DFT results

r2SCAN+rVV10 run on clean (100)-oriented TiN surface, Mo(CO)6 adsorbed on a full inhibitor layer of bis(dimethylamino)dimethylsilane (bound by SiMe2(NMe2)2 → SiC4H12N* + C2H6N*; 1.1 per nm²), less one molecule per cell,, 1.78 nm² cell (remark: its electronic state is in doubt) finished: shortest oxygen–titanium distance, from the molecule to the surface = 2.12 Å, shortest carbon–titanium distance, from the molecule to the surface = 2.11 Å, h(Mo) of the precursor above the uppermost heavy atom of the unperturbed layer = 0.6 Å, net Bader charge of the adsorbed molecule = -1.41 e